Calculated properties

* gas-phase dissociation V(NtBu)F3⁺ → VF3⁺ + NtBu: ωB97M-V//ωB97X-D3(BJ) (remark: not checked against measurements; the double hybrid and the other functionals disagree; spin-contaminated; the ion is at best metastable) dissociation energy at 0 K 3.61 eV
* amorphous indium-zinc oxide (1:1 In:Zn), O atom (bonded to 2 In and 2 Zn; 3.58 Å from the defect) at interstitial H (charge +1; as a hydroxyl; nearest metals In at 2.6 Å, In at 2.6 Å, In at 2.8 Å, Zn at 2.9 Å and Zn at 3.1 Å): HSE06 on r2SCAN geometries (remark: such values missed their lab check; a learned potential made the glass) quadrupole coupling C_Q of ¹⁷O -3.12 MHz
* gaseous SnMe3(NiPr2), name: (diisopropylamido)trimethyltin: binary-encounter-Bethe (BEB) theory on Hartree-Fock orbitals with an ωB97M-V threshold (remark: not checked against measurements) total electron-impact ionization cross section at 8 eV 0.178 Å², total electron-impact ionization cross section at 10 eV 0.642 Å², total electron-impact ionization cross section at 12 eV 1.45 Å², total electron-impact ionization cross section at 15 eV 3.78 Å², total electron-impact ionization cross section at 20 eV 10.8 Å², total electron-impact ionization cross section at 30 eV 20.9 Å²
* hydroxylated hexagonal La<sub>2</sub>O<sub>3</sub>(0001) surface with 10.0 OH/nm², band of the Mo-O stretch of O bonded to three La and Mo (mixed with the symmetric La-O stretch of O bonded to three La and Mo; one mode per cell) at the reacting site after the step O-H* + MoO2Cl2 → O-MoO2Cl* + HCl, 1.2 nm² supercell: r2SCAN+rVV10 (remark: such values missed their lab check in r2SCAN+rVV10; one of several forms of this termination; the product may have lower forms) harmonic wavenumber 740 cm-1, harmonic wavenumber with D in place of H 744 cm-1
* amorphous gallium-zinc oxide (1:5 Ga:Zn), Zn atom (with a share of the trapped electrons; neighbours O at 1.94, 2.01 and 2.22 Å; nearest metal Zn at 2.32 Å; 2.02 Å from the defect) at an O vacancy holding one H (charge -1; as H on metal; the missing O was bonded to 5 Zn; nearest metals Zn at 2.0 Å, Zn at 2.0 Å, Zn at 2.2 Å, Zn at 2.4 Å and Zn at 2.5 Å): LAK on r2SCAN geometries (remark: such values missed their lab check; a learned potential made the glass; it may ionize in a larger cell; metals trap two of the electrons, and in HSE06 such forms are almost never as stable as charge +1) quadrupole coupling C_Q of ⁶⁷Zn 25.2 MHz, field-gradient asymmetry η 0.69
* clean TiN(100) surface, surface Ti atom (bonded to 5 N, and to F of the adsorbate; 0.1 Å below the adsorbate-free surface's top heavy atom; one of 2 alike) beside intact adsorbed SiF2, surface concentration Γ = 0.86 nm⁻²: RPBE ΔSCF on r2SCAN+rVV10 geometries (remark: its lab check passed, but had no case like this; its calibration, in a metal, may not carry over) core-level Ti 2p3/2 binding energy (from the Fermi level, calibrated to one measured line) 454.88 eV
* additional vanadium atom in the amorphous Ru<sub>46</sub>W<sub>28</sub>N<sub>26</sub> matrix, initially placed in the largest voids and relaxed, averaged over sites: RPBE on r2SCAN geometries (remark: not checked against measurements; a learned potential made the glass; the glass settled further at some sites) solution energy (against bulk V) -0.64 eV
* amorphous gallium-zinc oxide (1:1 Ga:Zn), Ga atom (bonded to 4 O; 2.53 Å from the defect) at interstitial H (charge +1; as a hydroxyl; nearest metals Ga at 2.4 Å, Ga at 2.5 Å, Ga at 2.6 Å, Zn at 2.9 Å and Zn at 3.1 Å): LAK on r2SCAN geometries (remark: such values missed their lab check; a learned potential made the glass; includes a lasting rearrangement of the glass) quadrupole coupling C_Q of ⁷¹Ga -20.9 MHz
* F at the Cu/TaN coincidence phase boundary, (111) plane of Cu against the N-terminated (0001) plane of WC-type TaN, solute coverage 1 atom per 0.66 nm², 4:3 coincidence cell, 30° rotation, TaN strained -0.6% and -0.6%: r2SCAN (remark: not checked against measurements; an idealized interface, with no sites tried inside the TaN; the fracture surfaces are metastable; the host has moments that may be an artifact) free-surface segregation energy from a substitutional site in bulk Cu (negative if bound) (solute on the TaN fracture surface) -4.99 eV
* As-site-doped AlAs (F-43m) with 6.8×10²⁰ C atoms per cm³ (3.12% of that sublattice), periodic dopants in charge state q = 0, undoped lattice parameters from r2SCAN, w/o SOC: r2SCAN (remark: the same calculation in HSE06 missed its lab check) calculated change in the band gap (undoped host with as many holes in jellium) 0.025 eV, optical effective mass (undoped host with as many holes in jellium) 0.554 m_e, unscreened plasma energy (undoped host with as many holes in jellium) 1.30 eV
* (0001) surface of β-Si<sub>3</sub>N<sub>4</sub> with OH and NH coverages of 6.0 and 6.0 nm⁻², C atom (bonded to 3 H and Al; one of 3 alike) of intact adsorbed AlMe3, surface concentration Γ = 0.67 nm⁻²: HSE06 ΔSCF on r2SCAN+rVV10 geometries (remark: not checked against measurements; the surface is metastable, as it has a lower form) core-level C 1s binding-energy shift (relative to C bonded to 3 H and Al in gaseous AlMe3) -0.98 eV
* an extra K atom in amorphous TeO2, charge 0, mean over cells: PBEsol on r2SCAN geometries (remark: not checked against measurements; a learned potential made the glass; charge or spin leaves the guest in some cells; a lower path may be missing) barrier to migrate 10 Å from its lowest site 1.69 eV
* t-HfO<sub>2</sub> (space group P42/nmc) co-doped with 6.25% Y and 3.12% Ce on cation sites plus 1.56% compensating V_O per O site, zero stress, one Hf<sub>29</sub>Y<sub>2</sub>CeO<sub>63</sub> special quasirandom structure (SQS): r2SCAN+rVV10 (remark: the tetragonal cell is distorted, and is tetragonal only on average) mean Born effective charge of Y 3.96 e, mean Born effective charge of Hf 5.23 e, mean Born effective charge of Ce 5.25 e, mean Born effective charge of O -2.62 e
* amorphous InGaZnO4 of low density (4.75 g/cm³), O atom (bonded to 1 In, 1 Ga and 1 Zn; 3.16 Å from the defect) at an O vacancy (charge 0; the missing O was bonded to 2 In and 1 Ga; nearest metals In at 1.5 Å, Ga at 1.7 Å, Zn at 2.5 Å, In at 2.7 Å and Ga at 3.0 Å): HSE06 on r2SCAN geometries (remark: such values missed their lab check; a learned potential made the glass; includes a lasting rearrangement of the glass) quadrupole coupling C_Q of ¹⁷O 3.53 MHz
* cubic Y2O3 (space group Ia-3), F on O's site next to Hf on Y's site, in its lowest form at each charge: r2SCAN (remark: not checked against measurements) transition level above valence band (0/-1) 4.62 eV, pressure coefficient of the transition level's height above the valence band (0/-1) 34 meV/GPa, pressure coefficient of the transition level's depth below the conduction band (0/-1) -7 meV/GPa
* hydroxylated wurtzite ZnO(0001), with 5.6 bridging OH per nm², surface O atom (bonded to H and 2 Zn; donating an H bond to O; 0.2 Å above the adsorbate-free surface's top heavy atom; one of 2 alike) beside intact adsorbed N2H4, coverage 0.92 per nm²: PBEsol ΔSCF on r2SCAN+rVV10 geometries (remark: the slab has an unscreened polarization field; the slab's own field lowers the top's lines by roughly 0.2 eV against the substrate's; a bond of the surface opens) core-level O 1s binding energy (from the vacuum level of the adsorbate-free surface, calibrated to one measured line) 534.12 eV, core-level O 1s binding-energy shift (relative to the substrate's own line) 0.59 eV
* bixbyite In2O3 (space group Ia-3), Tc on In's site, on the In site with 6 O neighbours at a mean 2.19 Å, net spin 1 μB at charge +3 and 2 μB at charge +2: HSE06 (remark: such values missed their lab check) emission width at 0 K (electron capture at charge +3) 0.51 eV
* amorphous In-Ga-Zn oxide (In:Ga:Zn = 2:1:3), In atom (neighbours O at 2.06, 2.07, 2.24, 2.25 and 2.42 Å; H at 1.95 Å; nearest metal In at 3.12 Å; 1.95 Å from the defect) at an O vacancy holding two H (charge +2; as one H on metal and a hydroxyl; the missing O was bonded to 2 In and 2 Zn; nearest metals In at 2.1 Å, In at 2.2 Å, Zn at 2.6 Å, Zn at 3.1 Å and Zn at 3.2 Å): HSE06 on r2SCAN geometries (remark: such values missed their lab check, which had only other elements; a learned potential made the glass) quadrupole coupling C_Q of ¹¹⁵In 291 MHz, field-gradient asymmetry η 0.25
* second activated complex formed as HCl splits the aluminum–antimony bond of AlCl2(H2O)-SbH2 (a cluster mimicking AlSb) in aqueous solution, 3 further explicit waters, etchant at 1 mol/L, its parts already together, direct path with no adduct; at this point: Al-Cl forms and Al-Sb breaks: ωB97M-V/SMD//B3LYP-D4 Al-Sb Wiberg bond order (bond to the leaving group) 0.57, intrinsic atomic orbital charge on the central Al 1.02 e, intrinsic atomic orbital charge on the leaving Sb 0.59 e, Al-Cl Wiberg bond order (forming bond) 0.12
* H-transfer step from adsorbed CH<sub>3</sub>CH<sub>2</sub>C to the Ir(100) surface, CH<sub>3</sub>CH<sub>2</sub>C* → CH<sub>3</sub>CHC* + H*: RPBE//rev-vdW-DF2 activation barrier from the adsorbed reactant 0.80 eV
* Sc-substituted polar orthorhombic HfO<sub>2</sub> with Sc on 6.25% of cation sites and 1.56% of the O sites vacant to compensate it, -1% biaxially strained (001) film, disorder represented by a single Hf<sub>30</sub>Sc<sub>2</sub>O<sub>63</sub> SQS, concerted polarization flip, polar and spacer layers exchanging roles: PBEsol (remark: the same calculation in r2SCAN+rVV10 missed its lab check; real films switch at far lower fields) intrinsic coercive field from the path's steepest slope (forward) 14.9 MV/cm, intrinsic coercive field from the path's steepest slope (backward) 13.7 MV/cm
* Ti2N (space group P42/mnm), Fe migration by the interstitial mechanism: r2SCAN magnetic moment of Fe (in the lowest state) 0.55 μB, relaxation volume (in the lowest state) 9.4 Å³, shortest Fe-Ti distance (in the lowest state) 2.07 Å, shortest Fe-N distance (in the lowest state) 2.22 Å
* amorphous In-Ga-Zn oxide (In:Ga:Zn = 1:1:2), In atom (bonded to 6 O at 2.13 to 2.42 Å), defect-free, quenched sample 7: r2SCAN with semicore states (remark: such values missed their lab check, which had only other elements; a learned potential made the glass) quadrupole coupling C_Q of ¹¹⁵In 166 MHz
* amorphous gallium-zinc oxide (1:2 Ga:Zn), O atom (neighbours Ga at 1.86 Å (which has 4 O), Zn at 1.95 Å (4 O), Ga at 2.12 Å (5 O), Zn at 2.15 Å (4 O)), no defects, quench #1, broadening = 1 eV, energy calibrated to expt. ZnO peak: r2SCAN with half a core hole (remark: not checked against measurements; a learned potential made the glass) peak cross-section of the O K-edge absorption (1st of 2 peaks) 1.32 Mb, peak cross-section of the O K-edge absorption (2nd of 2 peaks) 0.63 Mb
* zinc-blende InP (space group F-43m), O on P's site next to S on P's site, charge +1, spin 1/2, about Cs symmetry, nucleus: In with 4 P at 2.55 to 2.58 Å, 4.39 Å from the atom with the most spin, mean of 2 alike: DD-PBE0 on HSE06 geometries (remark: this charge is never the stable one; the isotropic part lacks core polarization) isotropic ¹¹⁵In hyperfine coupling a 103 MHz, axial ¹¹⁵In hyperfine coupling b (A∥ = a + 2b) 4.27 MHz
* m-HfO<sub>2</sub>, complex formed by sulfur at the oxygen position and carbon at the oxygen position, charge +1, spin 1/2, on the O site with 3 Hf at a mean 2.08 Å and the O site with 3 Hf at a mean 2.08 Å, about C1 symmetry, nucleus: Hf with 6 O at 2.04 to 2.29 Å and 1 S at 2.62 Å, 3.44 Å from the atom with the most spin: HSE06 (remark: the isotropic part lacks core polarization) principal ¹⁷⁷Hf hyperfine value (smallest in size) 33.8 MHz, principal ¹⁷⁷Hf hyperfine value (middle in size) 34.7 MHz, principal ¹⁷⁷Hf hyperfine value (largest in size) 47.8 MHz
* regular Si atom (as a self-trapping site) near the interface of La-doped HfO2/SiO2 on Si(001), 0.3 Å into the amorphous HfO2 from interface 3, the second interface of SiO2 with HfO2, at a site bonded to 5 O, Fermi level at the VBM of Si: HISS (remark: one site in one model; a lower state of another sort isn't counted; not checked against measurements) formation energy from the neutral site as built (charge 0) 0.00 eV
* amorphous InGaZnO_x (In/Ga/Zn molar ratio 2/1/1), random O atom, defectless: LAK with a full core hole on r2SCAN geometries (remark: such values missed their lab check; a learned potential made the glass) onset of the O K-edge absorption (where the cross-section reaches 0.25 Mb, with 1 eV broadening, calibrated to ZnO's measured peak, mean over the 5 sites where it's bonded to 1 In, 1 Ga and 1 Zn) 531.69 eV, centroid of the O K-edge absorption (over 528 to 548 eV, with 1 eV broadening, calibrated to ZnO's measured peak, mean over 64 sites) 538.40 eV, centroid of the O K-edge absorption (over 528 to 548 eV, with 1 eV broadening, calibrated to ZnO's measured peak, lowest of 64 sites) 537.82 eV, centroid of the O K-edge absorption (over 528 to 548 eV, with 1 eV broadening, calibrated to ZnO's measured peak, highest of 64 sites) 539.08 eV, scatter (1σ) of the centroid of the O K-edge absorption (over 64 sites) 0.25 eV, centroid of the O K-edge absorption (over 528 to 548 eV, with 1 eV broadening, calibrated to ZnO's measured peak, mean over the 7 sites where it's bonded to 2 In and 1 Ga) 538.61 eV
* amorphous indium-gallium oxide (1:5 In:Ga), O atom (bonded to 2 In and 1 Ga; 3.97 Å from the defect) at an O vacancy holding two H (charge 0; as two H on metals; the missing O was bonded to 3 Ga; nearest metals Ga at 2.0 Å, Ga at 2.1 Å, Ga at 2.5 Å, Ga at 3.4 Å and In at 3.5 Å): HSE06 on r2SCAN geometries (remark: such values missed their lab check; a learned potential made the glass) quadrupole coupling C_Q of ¹⁷O 4.61 MHz
* cubic Ta (space group Im-3m), nitrogen interstitial defect, most favorable site, N 6-fold coordinated to Ta, μ_N referenced to NH<sub>3</sub> consumed and H<sub>2</sub> formed: r2SCAN+rVV10 on rescaled r2SCAN geometries (remark: the same calculation in r2SCAN missed its lab check on heats of solution) solution energy (without zero-point energy) -2.08 eV, solution energy (with zero-point energy from r2SCAN) -2.50 eV
* cubic HfC (space group Fm-3m), platinum at the carbon position, chemical-potential range limited by precipitation of the pure elements or by vacancies forming spontaneously, without other compounds as competing phases: PBEsol on r2SCAN geometries (remark: not checked against measurements) solution energy (Hf-rich, Pt from bulk Pt) 2.86 eV, solution energy (C-rich, Pt from bulk Pt) 4.08 eV
* zinc-blende AlP (space group F-43m), iridium at the aluminum position: DD-RSH-CAM zero phonon line (electron capture at charge +1) 1.41 eV, relaxation energy (electron capture at charge +1) 0.26 eV, mean phonon energy (electron capture at charge +1) 36 meV, lower bound on the Huang Rhys factor (electron capture at charge +1) 7.3, classical barrier to nonradiative capture (electron capture at charge +1) 1.27 eV, emission peak if radiative (electron capture at charge +1) 1.15 eV